Calculations on Rb2AuCuSe2 (C2/m) (+2% uniaxial strain along [001], other dimensions held) with DFT (PBEsol) yield a static εr of 8.7.
With DFT (PBEsol), we obtain for AlHF2 (C2/c) a G_VRH of 50.88 GPa, a Young's modulus (Voigt–Reuss–Hill average) of 102.0 GPa, a max. Γ phonon freq. (computed cell) of 2007 cm-1, a mixing energy relative to AlH3 and AlF3 in the R-3c structure of 32.08 meV/atom, an isotropic Poisson ratio (VRH) of 0.002 and a polycrystalline longitudinal elastic wave velocity vl of 6.239 km s⁻¹.
With DFT (r2SCAN), we obtain for Ti2N (P-3m1) (on the lattice of Hf2N) (remark: doubtful: a control may not isolate what it is meant to, or may not be quite as described) a ρλ along the c-axis of 12.93 10⁻¹⁶ Ω m².
Calculations on TaPSe (Immm) with BEEF-vdW yield a formation energy per atom of -0.61 eV atom⁻¹.